crystal  space group  system  method  remark  volume [Å³/atom]
intermetallic MnZn₂Al₆  P6̄2c, #190  -  BEEF-vdW  doubtful  15.1
PtCo2NiGe4  Pm  -  DFT-PBEsol  -  13.7
intermetallic NbMo  C2/m, #12  -  PET-OMAD-S (machine-learned potential)  -  16.3
Cu2Cr3NbS8  R-3m  -  DFT-PBEsol  -  16.6
CaTiIrAl  P4/nmm  -1.5% biaxial strain in the (110) plane  SCAN+rVV10  -  16.6
intermetallic Sc₄Ir₃  R3̄m, #166  ε_[112̄0] = +1%, uniaxial  hybrid DFT (HSE06)  -  18.6
Ga₄In₃P₃Sb₄  R3m, #160  ε_[0001] = +2.25%, uniaxial  PET-MAD-S 1.6 (machine-learned potential)  -  27.9
HfSi₆C₇  Imm2, #44  -  DFT-PBEsol  -  11.0
intermetallic Nb₄Sn₃  I4/mmm, #139  -  PET-OMat-S (machine-learned potential)  -  19.9
Ta4Rh  I4/m  -  DFT (r2SCAN)  -  17.1
intermetallic Rb₂AuBi  Cmcm, #63  -  DFT (r2SCAN)  -  39.8
Al₅BNP₃As₂  Pm, #6  (100) plane strained biaxially by +1%  DFT-PBEsol  -  17.8